CHCCC adsorbate on Ru(10-15) by RPBE//rev-vdW-DF2 (remark: the same calculation in rev-vdW-DF2 missed its lab check) → formation energy relative to CH4(g) and H2(g) 5.93 eV